r²SCAN+rVV10 gives HgWO4 in P21/c a calculated least direct gap of 2.66 eV.
r²SCAN+rVV10 predicts that CsIn₃Br₆ in Pnnm, orthorhombic has a density of 4.48 g/cm³, an energy above competing phases of 50 meV/atom and a cohesive energy of 2.86 eV/atom.